First-principles data

When a vacancy–barium defect pair (V_{O}–Ba_{Hf}) in baddeleyite-type hafnium oxide (O site, CN = 3 (Hf), d_avg = 2.08 Å, M = 0 μB (q = -2), 1 μB (q = -3)) is calculated with HISS, the mass-weighted displacement ΔQ between the charge states (-2/-3) is 2.19 amu^½ Å and the largest displacement of an atom between the charge states (-2/-3) is 0.11 Å.